1. orthorhombic (Pca2_1) Hf₀.₅Zr₀.₅O₂(001) ferroelectric capacitor with Ta-terminated TaN(111) electrodes at zero bias, 8-cation-layer single-domain film, chemically ordered alloy, rock-salt TaN electrodes strained to match it, abrupt interfaces, polarization relative to cubic fluorite, F-enriched top interface (1/2 atom added per outermost cation), polarized toward the bottom electrode: LDA on r2SCAN+rVV10 geometries (remark: not checked against measurements; an electrode reconstructed; an electrode reconstructed in the reference capacitor; includes any change in the interface's reconstruction) energy change from the stoichiometric interface (relative to F2 at 0 K, uncorrected) -4.24 eV per F added